First-principles data

scalar-relativistic r²SCAN gives an isolated pair of neutral S and Ba atoms (lowest electronic state found, classical scattering by the repulsive part of the potential, S striking Ba at rest, by laboratory energy) (remark: not checked against measurements) a S$_{n}$(E = 123 eV) of 180 eV Å², a S$_{n}$(E = 370 eV) of 320 eV Å², a S$_{n}$(E = 1233 eV) of 519 eV Å² and a S$_{n}$(E = 3700 eV) of 746 eV Å².

scalar-relativistic r²SCAN gives the technetium–mercury neutral-atom pair in isolation (lowest electronic state found, classical scattering by the repulsive part of the potential, Hg striking Tc at rest, by laboratory energy) (remark: not checked against measurements) a S$_{n}$(E = 305 eV) of 735 eV Å², a S$_{n}$(E = 915 eV) of 1420 eV Å², a S$_{n}$(E = 3049 eV) of 2760 eV Å² and a S$_{n}$(E = 9146 eV) of 4660 eV Å².

scalar-relativistic r²SCAN predicts that the copper–bismuth neutral-atom pair in isolation (lowest electronic state found, classical scattering by the repulsive part of the potential, Bi striking Cu at rest, by laboratory energy) (remark: not checked against measurements) has a S$_{n}$(E = 429 eV) of 727 eV Å², a S$_{n}$(E = 1287 eV) of 1420 eV Å², a S$_{n}$(E = 4289 eV) of 2680 eV Å² and a S$_{n}$(E = 12866 eV) of 4450 eV Å².

scalar-relativistic r²SCAN predicts that the isolated neutral Pt–Pt diatomic system (lowest electronic state found, classical scattering by the repulsive part of the potential, Pt striking Pt at rest, by laboratory energy) (remark: not checked against measurements) has a S$_{n}$(E = 200 eV) of 555 eV Å², a S$_{n}$(E = 600 eV) of 1130 eV Å², a S$_{n}$(E = 2000 eV) of 2280 eV Å² and a S$_{n}$(E = 6000 eV) of 4010 eV Å².

scalar-relativistic r²SCAN gives the lead–bismuth neutral-atom pair in isolation (lowest electronic state found, classical scattering by the repulsive part of the potential, Bi striking Pb at rest, by laboratory energy) (remark: not checked against measurements) a S$_{n}$(E = 201 eV) of 648 eV Å², a S$_{n}$(E = 603 eV) of 1310 eV Å², a S$_{n}$(E = 2009 eV) of 2600 eV Å² and a S$_{n}$(E = 6026 eV) of 4450 eV Å².

scalar-relativistic r²SCAN predicts that the molybdenum–lutetium neutral-atom pair in isolation (lowest electronic state found, classical scattering by the repulsive part of the potential, Mo striking Lu at rest, by laboratory energy) (remark: not checked against measurements) has a S$_{n}$(E = 155 eV) of 332 eV Å², a S$_{n}$(E = 465 eV) of 665 eV Å², a S$_{n}$(E = 1548 eV) of 1310 eV Å² and a S$_{n}$(E = 4645 eV) of 2210 eV Å².

scalar-relativistic r²SCAN gives the rubidium–silver neutral-atom pair in isolation (lowest electronic state found, classical scattering by the repulsive part of the potential, Rb striking Ag at rest, by laboratory energy) (remark: not checked against measurements) a S$_{n}$(E = 179 eV) of 424 eV Å², a S$_{n}$(E = 538 eV) of 815 eV Å², a S$_{n}$(E = 1792 eV) of 1540 eV Å² and a S$_{n}$(E = 5377 eV) of 2420 eV Å².

scalar-relativistic r²SCAN gives an isolated pair of neutral H and Ir atoms (lowest electronic state found, classical scattering by the repulsive part of the potential, Ir striking H at rest, by laboratory energy) (remark: not checked against measurements) a S$_{n}$(E = 19169 eV) of 233 eV Å², a S$_{n}$(E = 57507 eV) of 353 eV Å², a S$_{n}$(E = 191691 eV) of 459 eV Å² and a S$_{n}$(E = 575074 eV) of 510 eV Å².

scalar-relativistic r²SCAN gives an isolated pair of neutral Kr and Sn atoms (lowest electronic state found, classical scattering by the repulsive part of the potential, Kr striking Sn at rest, by laboratory energy) (remark: not checked against measurements) a S$_{n}$(E = 171 eV) of 433 eV Å², a S$_{n}$(E = 512 eV) of 798 eV Å², a S$_{n}$(E = 1706 eV) of 1480 eV Å² and a S$_{n}$(E = 5118 eV) of 2310 eV Å².

scalar-relativistic r²SCAN predicts that the germanium–tin neutral-atom pair in isolation (lowest electronic state found, classical scattering by the repulsive part of the potential, Ge striking Sn at rest, by laboratory energy) (remark: not checked against measurements) has a S$_{n}$(E = 161 eV) of 341 eV Å², a S$_{n}$(E = 484 eV) of 663 eV Å², a S$_{n}$(E = 1612 eV) of 1240 eV Å² and a S$_{n}$(E = 4835 eV) of 1950 eV Å².

scalar-relativistic r²SCAN gives the neon–tungsten neutral-atom pair in isolation (lowest electronic state found, classical scattering by the repulsive part of the potential, Ne striking W at rest, by laboratory energy) (remark: not checked against measurements) a S$_{n}$(E = 111 eV) of 65.3 eV Å², a S$_{n}$(E = 333 eV) of 116 eV Å², a S$_{n}$(E = 1110 eV) of 204 eV Å² and a S$_{n}$(E = 3329 eV) of 305 eV Å².

scalar-relativistic r²SCAN gives the hydrogen–ruthenium neutral-atom pair in isolation (lowest electronic state found, classical scattering by the repulsive part of the potential, H striking Ru at rest, by laboratory energy) (remark: not checked against measurements) a S$_{n}$(E = 101 eV) of 2.07 eV Å², a S$_{n}$(E = 303 eV) of 3.04 eV Å², a S$_{n}$(E = 1010 eV) of 3.54 eV Å² and a S$_{n}$(E = 3030 eV) of 3.36 eV Å².

scalar-relativistic r²SCAN predicts that the neon–ruthenium neutral-atom pair in isolation (lowest electronic state found, classical scattering by the repulsive part of the potential, Ne striking Ru at rest, by laboratory energy) (remark: not checked against measurements) has a S$_{n}$(E = 120 eV) of 104 eV Å², a S$_{n}$(E = 360 eV) of 180 eV Å², a S$_{n}$(E = 1200 eV) of 305 eV Å² and a S$_{n}$(E = 3599 eV) of 429 eV Å².

scalar-relativistic r²SCAN predicts that the gallium–xenon neutral-atom pair in isolation (lowest electronic state found, classical scattering by the repulsive part of the potential, Xe striking Ga at rest, by laboratory energy) (remark: not checked against measurements) has a S$_{n}$(E = 288 eV) of 637 eV Å², a S$_{n}$(E = 865 eV) of 1170 eV Å², a S$_{n}$(E = 2883 eV) of 2180 eV Å² and a S$_{n}$(E = 8649 eV) of 3420 eV Å².

scalar-relativistic r²SCAN predicts that the arsenic–rhenium neutral-atom pair in isolation (lowest electronic state found, classical scattering by the repulsive part of the potential, As striking Re at rest, by laboratory energy) (remark: not checked against measurements) has a S$_{n}$(E = 140 eV) of 270 eV Å², a S$_{n}$(E = 421 eV) of 520 eV Å², a S$_{n}$(E = 1402 eV) of 979 eV Å² and a S$_{n}$(E = 4207 eV) of 1650 eV Å².

scalar-relativistic r²SCAN gives the carbon–hafnium neutral-atom pair in isolation (lowest electronic state found, classical scattering by the repulsive part of the potential, C striking Hf at rest, by laboratory energy) (remark: not checked against measurements) a S$_{n}$(E = 107 eV) of 32.2 eV Å², a S$_{n}$(E = 320 eV) of 58.7 eV Å², a S$_{n}$(E = 1067 eV) of 97.5 eV Å² and a S$_{n}$(E = 3202 eV) of 137 eV Å².

scalar-relativistic r²SCAN predicts that the antimony–tantalum neutral-atom pair in isolation (lowest electronic state found, classical scattering by the repulsive part of the potential, Ta striking Sb at rest, by laboratory energy) (remark: not checked against measurements) has a S$_{n}$(E = 249 eV) of 674 eV Å², a S$_{n}$(E = 746 eV) of 1300 eV Å², a S$_{n}$(E = 2486 eV) of 2470 eV Å² and a S$_{n}$(E = 7458 eV) of 4180 eV Å².

scalar-relativistic r²SCAN gives the manganese–tin neutral-atom pair in isolation (lowest electronic state found, classical scattering by the repulsive part of the potential, Mn striking Sn at rest, by laboratory energy) (remark: not checked against measurements) a S$_{n}$(E = 146 eV) of 286 eV Å², a S$_{n}$(E = 439 eV) of 524 eV Å², a S$_{n}$(E = 1463 eV) of 917 eV Å² and a S$_{n}$(E = 4388 eV) of 1460 eV Å².

scalar-relativistic r²SCAN gives the iron–iridium neutral-atom pair in isolation (lowest electronic state found, classical scattering by the repulsive part of the potential, Fe striking Ir at rest, by laboratory energy) (remark: not checked against measurements) a S$_{n}$(E = 129 eV) of 180 eV Å², a S$_{n}$(E = 387 eV) of 360 eV Å², a S$_{n}$(E = 1291 eV) of 705 eV Å² and a S$_{n}$(E = 3872 eV) of 1180 eV Å².

scalar-relativistic r²SCAN gives the fluorine–lutetium neutral-atom pair in isolation (lowest electronic state found, classical scattering by the repulsive part of the potential, Lu striking F at rest, by laboratory energy) (remark: not checked against measurements) a S$_{n}$(E = 1021 eV) of 518 eV Å², a S$_{n}$(E = 3063 eV) of 962 eV Å², a S$_{n}$(E = 10210 eV) of 1710 eV Å² and a S$_{n}$(E = 30629 eV) of 2530 eV Å².

scalar-relativistic r²SCAN predicts that the helium–fluorine neutral-atom pair in isolation (lowest electronic state found, classical scattering by the repulsive part of the potential, F striking He at rest, by laboratory energy) (remark: not checked against measurements) has a S$_{n}$(E = 575 eV) of 98.2 eV Å², a S$_{n}$(E = 1724 eV) of 135 eV Å², a S$_{n}$(E = 5747 eV) of 150 eV Å² and a S$_{n}$(E = 17240 eV) of 121 eV Å².

scalar-relativistic r²SCAN gives an isolated pair of neutral O and Ni atoms (lowest electronic state found, classical scattering by the repulsive part of the potential, Ni striking O at rest, by laboratory energy) (remark: not checked against measurements) a S$_{n}$(E = 467 eV) of 320 eV Å², a S$_{n}$(E = 1401 eV) of 557 eV Å², a S$_{n}$(E = 4669 eV) of 934 eV Å² and a S$_{n}$(E = 14006 eV) of 1240 eV Å².

scalar-relativistic r²SCAN predicts that the bromine–barium neutral-atom pair in isolation (lowest electronic state found, classical scattering by the repulsive part of the potential, Br striking Ba at rest, by laboratory energy) (remark: not checked against measurements) has a S$_{n}$(E = 158 eV) of 419 eV Å², a S$_{n}$(E = 475 eV) of 759 eV Å², a S$_{n}$(E = 1582 eV) of 1350 eV Å² and a S$_{n}$(E = 4746 eV) of 2120 eV Å².

scalar-relativistic r²SCAN predicts that the nickel–thallium neutral-atom pair in isolation (lowest electronic state found, classical scattering by the repulsive part of the potential, Ni striking Tl at rest, by laboratory energy) (remark: not checked against measurements) has a S$_{n}$(E = 129 eV) of 208 eV Å², a S$_{n}$(E = 386 eV) of 400 eV Å², a S$_{n}$(E = 1287 eV) of 748 eV Å² and a S$_{n}$(E = 3862 eV) of 1250 eV Å².

scalar-relativistic r²SCAN predicts that the beryllium–tantalum neutral-atom pair in isolation (lowest electronic state found, classical scattering by the repulsive part of the potential, Ta striking Be at rest, by laboratory energy) (remark: not checked against measurements) has a S$_{n}$(E = 2108 eV) of 446 eV Å², a S$_{n}$(E = 6323 eV) of 753 eV Å², a S$_{n}$(E = 21078 eV) of 1170 eV Å² and a S$_{n}$(E = 63234 eV) of 1550 eV Å².

scalar-relativistic r²SCAN predicts that the zirconium–indium neutral-atom pair in isolation (lowest electronic state found, classical scattering by the repulsive part of the potential, Zr striking In at rest, by laboratory energy) (remark: not checked against measurements) has a S$_{n}$(E = 179 eV) of 465 eV Å², a S$_{n}$(E = 538 eV) of 865 eV Å², a S$_{n}$(E = 1795 eV) of 1620 eV Å² and a S$_{n}$(E = 5384 eV) of 2610 eV Å².

scalar-relativistic r²SCAN predicts that the silver–tellurium neutral-atom pair in isolation (lowest electronic state found, classical scattering by the repulsive part of the potential, Ag striking Te at rest, by laboratory energy) (remark: not checked against measurements) has a S$_{n}$(E = 185 eV) of 492 eV Å², a S$_{n}$(E = 554 eV) of 977 eV Å², a S$_{n}$(E = 1845 eV) of 1840 eV Å² and a S$_{n}$(E = 5536 eV) of 3000 eV Å².

scalar-relativistic r²SCAN gives an isolated pair of neutral V and Kr atoms (lowest electronic state found, classical scattering by the repulsive part of the potential, Kr striking V at rest, by laboratory energy) (remark: not checked against measurements) a S$_{n}$(E = 264 eV) of 513 eV Å², a S$_{n}$(E = 793 eV) of 921 eV Å², a S$_{n}$(E = 2645 eV) of 1570 eV Å² and a S$_{n}$(E = 7935 eV) of 2300 eV Å².

scalar-relativistic r²SCAN predicts that the vanadium–bromine neutral-atom pair in isolation (lowest electronic state found, classical scattering by the repulsive part of the potential, V striking Br at rest, by laboratory energy) (remark: not checked against measurements) has a S$_{n}$(E = 164 eV) of 308 eV Å², a S$_{n}$(E = 491 eV) of 564 eV Å², a S$_{n}$(E = 1638 eV) of 954 eV Å² and a S$_{n}$(E = 4913 eV) of 1410 eV Å².

scalar-relativistic r²SCAN predicts that an isolated pair of neutral Mg and Bi atoms (lowest electronic state found, classical scattering by the repulsive part of the potential, Bi striking Mg at rest, by laboratory energy) (remark: not checked against measurements) has a S$_{n}$(E = 960 eV) of 747 eV Å², a S$_{n}$(E = 2879 eV) of 1360 eV Å², a S$_{n}$(E = 9598 eV) of 2330 eV Å² and a S$_{n}$(E = 28795 eV) of 3460 eV Å².

scalar-relativistic r²SCAN gives the silicon–antimony neutral-atom pair in isolation (lowest electronic state found, classical scattering by the repulsive part of the potential, Sb striking Si at rest, by laboratory energy) (remark: not checked against measurements; the basis may hold a barely bound electron too tightly) a S$_{n}$(E = 16006 eV) of 2880 eV Å².

scalar-relativistic r²SCAN predicts that an isolated pair of neutral Ti and Ir atoms (lowest electronic state found, classical scattering by the repulsive part of the potential, Ir striking Ti at rest, by laboratory energy) (remark: not checked against measurements) has a S$_{n}$(E = 502 eV) of 633 eV Å², a S$_{n}$(E = 1505 eV) of 1260 eV Å², a S$_{n}$(E = 5016 eV) of 2440 eV Å² and a S$_{n}$(E = 15047 eV) of 3960 eV Å².